formula  space group  case  functional  remark  result
reactant complex of the gas-phase ligand exchange Ir(Me-amd)(CO)2 + AlH3 → IrH(CO)2 + AlH2(Me-amd)  -  singlet; Me-amd: N,N'-dimethylacetamidinate  ωB97X-D3(BJ)  -  entropy at 298 K and 1 bar relative to the separated reactants -162.6 J/(mol K); total Hirshfeld charge on the first reactant's atoms 0.36 e
thermal atomic layer deposition of NiSi on the Ni/Si-terminated NiSi(010) surface (axes b < a < c) using Ni(CH2CHCH2)2, followed by SiH4 and then H2  -  doses: 10 Pa for 2 s then 100 Pa for 10 s then 100 Pa for 10 s, with 5 s purges  a mean-field microkinetic model on RPBE//rev-vdW-DF2 (worse than guessing on published processes)  this model missed its lab check; growth from the precursor alone may be false; the precursor already loosens a ligand as it lands; the model has no sink for the precursor's carbon, so any that stays limits growth; saturation is unsure, as dense layers rebuild the surface; self-limited growth, with solid SiC favoured  net Ni growth per cycle (100 °C) 3.2 atoms/nm²; net Si growth per cycle (100 °C) 3.6 atoms/nm²
bixbyite Y2O3  -  N_{O}-Vac_{O} associate, charge 0, spin 1/2, about C1 symmetry, nucleus: O with 4 Y at 2.22 to 2.35 Å, 2.22 Å from the atom with the most spin  DD-PBE0 on HSE06 geometries  -  isotropic ¹⁷O hyperfine coupling a -13.1 MHz; axial ¹⁷O hyperfine coupling b (A∥ = a + 2b) -3.17 MHz; quadrupole coupling eQVzz/h of ¹⁷O 0.80 MHz; net spin on the atom (in its Voronoi cell) 0.053 electrons
monoclinic ZrO2  P21/c  Hf on Zr's site next to Ta on Zr's site, charge 0, spin 1/2, about C1 symmetry, nucleus: O with 1 Ta at 2.12 Å, 1 Hf at 2.16 Å and 2 Zr at 2.26 to 2.28 Å, 2.12 Å from the atom with the most spin  PBEsol on HSE06 geometries  -  isotropic ¹⁷O hyperfine coupling a 1.56 MHz; axial ¹⁷O hyperfine coupling b (A∥ = a + 2b) -2.29 MHz; quadrupole coupling eQVzz/h of ¹⁷O 1.06 MHz; net spin on the atom (in its Voronoi cell) 0.027 electrons
reaction Ti(N(CH3)2)3Cp(g) + 2 SiHCl3(g) + 8 H2(g) → TiSi2(s) + 3 HCN(g) + 8 CH4(g) + 6 HCl(g)  -  -  RPBE//rev-vdW-DF2  this method missed its lab check, putting depositions too far uphill  electronic reaction energy 0.49 eV; reaction free energy with each gas at 1 bar (200 °C) -3.82 eV; reaction free energy with each gas at 1 bar (300 °C) -4.78 eV; reaction free energy with each gas at 1 bar (400 °C) -5.72 eV
β-Ga2O3  C2/m  Be_{Ga}-Li_{i} associate, charge +1, spin 1/2, on the Ga site with 4 O at a mean 1.84 Å, about Cs symmetry  HSE  -  net spin on all the Be atoms 0.00 electrons; net spin on all the Ga atoms -0.01 electrons; net spin on all the Li atoms 0.00 electrons; net spin on all the O atoms 1.02 electrons
Si2N2O/Si(001) stack  -  Si atom (bonded to 1 O at 1.67 Å and 3 N at 1.69 to 1.71 Å; 1.6 Å from the defect's centre; 1.4 Å into the amorphous Si2N2O from the interface) at an N vacancy (charge +1; 0.7 Å into the amorphous Si2N2O from the interface) in a stack  r2SCAN ΔSCF on HSE06 geometries  atoms' shifts narrowly missed their lab check; one small model of the interface; atoms move off their sites; the frozen core made Si's shifts 12% too large in test molecules; includes this model's interface dipole  core-level Si 2p binding-energy shift (relative to the mean line inside the Si without the defect) 2.75 eV
near-interface V_Si at SiO2/4H-SiC(1-100)  -  0.2 Å into the 4H-SiC from interface 2, at a site bonded to 3 C + 1 O  TASK  one site in one model; the same calculation in HSE06 missed its lab check  transition level above valence band of 4H-SiC (-2/-3) 2.75 eV
InAl3As4  P-43m  interstitial Cr, an ordered alloy  r²SCAN  a lower state may be missing  unpaired electrons (charge +2) 4; unpaired electrons (charge +1) 5; local moment on the Cr atom (charge +2, in its PAW sphere) 3.32 μB; local moment on the Cr atom (charge +1, in its PAW sphere) 3.59 μB
single Co adatom on α-cristobalite SiO2(101) with 4.9 single silanols per nm²  -  unreacted with the surface  GGA-PBEsol  the same calculation in r2SCAN+rVV10 missed its lab check  binding energy against the free atom (positive if bound) 0.81 eV
(0001) surface of β-Si3N4 bearing 6.0 NH2 and 6.0 NH per square nanometer  -  gain peak (mostly the symmetric C-H stretch of CH2 bonded to C and N) in the infrared difference spectrum (after less before, reacting groups only, field normal to the surface, 20 cm-1 line width) of the step N-Hf(NH2)(NEtMe)2* + NH3 → N-Hf(NH2)2(NEtMe)* + HNEtMe (earlier: Hf(NEtMe)4 binds at N-H and loses NEtMe as HNEtMe, then NH3 replaces the grafted group's NEtMe with NH2, releasing HNEtMe), 1.5 nm² cell  r2SCAN+rVV10  not checked against measurements; the product may have lower forms  infrared intensity gained (per cell, as that of one line of the same height) 13 km/mol
SiCH3* + H* → CH4* + Si* on W(110)  -  -  harmonic transition-state theory on rev-vdW-DF2  this method missed its lab check on barriers; only an estimate, as no saddle converged  log10 of the forward rate constant in s⁻¹ (200 °C, per site at unit coverages) -3.4; log10 of the forward rate constant in s⁻¹ (300 °C, per site at unit coverages) -0.6; log10 of the forward rate constant in s⁻¹ (400 °C, per site at unit coverages) 1.3; log10 of the backward rate constant in s⁻¹ (300 °C, per site at unit coverages) 5.2
GaN(10-10), with one OH on each top Ga and one H on each top N, after adsorbing 4.1 HF per nm²  -  removal of one surface atom as NH3(g), 0.99 nm² cell  r2SCAN+rVV10  not checked against measurements; a rebuilt layer, which a real surface needn't reach; an upper bound  removal energy (at the easiest site found, with any ligands taken from the surface) 0.65 eV
a-In–Ga–Zn–O with cation ratio In:Ga:Zn = 10:1:1  -  In atom (neighbours O at 2.12, 2.17, 2.18, 2.21 and 2.39 Å; H at 1.82 Å; nearest metal Ga at 3.15 Å; 1.82 Å from the defect) at an O vacancy with one H 2.6 Å away (charge -1; as H on metal; the missing O was bonded to 3 In; the metals nearest to the vacant site are In at 1.9 Å, In at 2.2 Å, In at 2.3 Å, In at 2.9 Å and Zn at 3.2 Å)  r2SCAN ΔSCF  not checked against measurements; a learned potential made the glass; it may ionize in a larger cell; metals trap two of the electrons, and in HSE06 such forms are almost never as stable as charge +1; without the cell's charged background, about 0.2 eV higher per unit of positive charge  core-level In 3d binding-energy shift (relative to its element's mean in the defect-free film) -0.35 eV
Zr(NEtMe)4 adsorbed on bare Ti(0001)  -  coverage 0.64 per nm², intact  rev-vdW-DF2  at best metastable, as a reacted form is lower in r2SCAN+rVV10  shortest bond from adsorbate Zr to surface Ti 2.77 Å
4H-SiC  -  Sc_{Si}-F_{i} associate, in its lowest form at each charge  r²SCAN  not checked against measurements  lowest principal value of the elastic dipole (positive if it expands the crystal) (charge -2, Fermi level at the valence band top) 21.4 eV; middle principal value of the elastic dipole (positive if it expands the crystal) (charge -2, Fermi level at the valence band top) 25.4 eV; highest principal value of the elastic dipole (positive if it expands the crystal) (charge -2, Fermi level at the valence band top) 29.8 eV
the first transition state in the aqueous cleavage of the Si-H bond of Si(OH)-H on an edge of a ten-atom cage cut from silicon and capped with H, as on a (100) face (a cluster model of silicon) by F⁻ with NH4⁺  -  3 further explicit waters, etchant at 1 mol/L, its parts already together, associative path; at this point: Si-F forms  B3LYP-D4/C-PCM  the vibrations don't confirm a saddle  Si-H distance (bond to the leaving group) 1.475 Å; Si-F distance (forming bond) 2.420 Å; angle between the forming bond and the bond to the leaving group 73 degrees
P vacancy near the pseudomorphic In0.5Ga0.5As/InP(001) interface  -  5.2 Å into the InP from interface 1, at a site bonded to 4 In, Fermi level at the VBM of In0.5Ga0.5As, against black P  HSE  one site in one model; not checked against measurements  formation energy (charge +3) 2.85 eV; formation energy (charge +2) 2.81 eV; formation energy (charge +1) 2.37 eV; formation energy (charge 0) 3.06 eV; formation energy (charge -1) 3.55 eV
the reaction Ni(iPr-amd)2* → Ni(iPr-amd)* + iPr-amd* on Al/Ni-terminated NiAl(110)  -  iPr-amd: N,N'-diisopropylacetamidinate  RPBE//rev-vdW-DF2  the reactant is unbound in this method, so this means little  activation barrier from the adsorbed reactant 0.27 eV
a-In–Ga–Zn–O with cation ratio In:Ga:Zn = 2:1:2  -  In atom (bonded to 5 O; 3.96 Å from the defect) at an O vacancy holding one H (charge +1; as H on metal; the missing O was bonded to 2 In and 1 Ga; nearest metals In at 2.0 Å, Ga at 2.0 Å, In at 2.1 Å, Ga at 3.2 Å and Zn at 3.6 Å)  r²SCAN  not checked against measurements; a learned potential made the glass; includes a lasting rearrangement of the glass; without the cell's charged background, about 0.2 eV higher per unit of positive charge; with the core hole its sign may differ  initial-state In 1s binding-energy shift (relative to its element's mean in the defect-free film) -0.04 eV; initial-state In 1s binding-energy shift (relative to the same atom without the defect) 0.12 eV
hydroxylated monoclinic HfO2(-111), with 2.3 terminal OH and 2.3 bridging OH per nm²  -  O atom (in C2CoNO3; bonded to N) of the adsorbed product of the step Co(CO)3(NO) → Co(CO)2(NO)* + CO, coverage 0.76 per nm²  HSE06 ΔSCF on r2SCAN+rVV10 geometries  not checked against measurements; the product may have lower forms; less sure, as electrons probably drifted into a level that the hole pulls down  core-level O 1s binding-energy shift (relative to O bonded to N in gaseous Co(CO)3(NO)) -1.93 eV
amorphous Ga-Zn oxide (Ga:Zn = 5:1)  -  Ga atom (bonded to 4 O; 3.76 Å from the defect) at interstitial H (charge -1; as a hydroxyl; nearest metals Ga at 2.4 Å, Ga at 2.5 Å, Ga at 2.6 Å, Ga at 2.6 Å and Ga at 2.9 Å)  HSE06 on r2SCAN geometries  such values missed their lab check; a learned potential made the glass; metals trap two of the electrons; includes a lasting rearrangement of the glass  quadrupole coupling C_Q of ⁷¹Ga 16.5 MHz
the reaction SiH2Cl2* → SiHCl2* + H* on Si-terminated PtSi(011) (axes b < a < c) precovered with 6.3 Cl per nm²  -  1.58 nm² cell  rev-vdW-DF2  not checked against measurements; the surface itself rearranges  reaction energy (each species adsorbed separately) 0.10 eV
surface reaction N2H4(ads) → NH2NH(ads) + H(ads) on Cp-covered Ir(211) (1.6 Cp nm⁻²)  -  1.82 nm² cell  RPBE//rev-vdW-DF2  -  activation barrier from the adsorbed reactant 0.69 eV; reverse activation barrier from the separately adsorbed products 1.41 eV